Compound; System; Method; Remark; Principal ⁴³Ca hyperfine coupling smallest in magnitude [MHz]; ⁴³Ca hyperfine tensor eigenvalue of intermediate absolute value [MHz]; Principal ⁴³Ca hyperfine coupling largest in magnitude [MHz]
w-AlN; calcium on the aluminum site paired with calcium on the aluminum site, charge 0, spin 1, about C1 symmetry, nucleus: Ca with 5 N at 2.16 to 2.70 Å, part of the defect, 2.27 Å from the atom with the most spin; DFT-HSE06; the isotropic part lacks core polarization; -0.74; -2.19; -14.5